Calculated properties

r²SCAN+rVV10 gives a shorted capacitor of polar (Pca21) Hf0.5Zr0.5O2 (001) between N-ended TiN(111) electrodes (8 cation planes thick, ordered alloy, rock-salt TiN strained to fit the film, abrupt single-domain model, polarization counted from cubic fluorite, with 1/2 O added and 1/2 H added for each outermost cation at its top interface, at the bottom electrode) (remark: this method missed its lab check; an electrode reconstructed; includes any change in the interface's bonding) a change in the electron barrier on polarization switching (pointing away from the electrode minus toward it) of -2.25 eV and an effective screening length of -0.161 Å.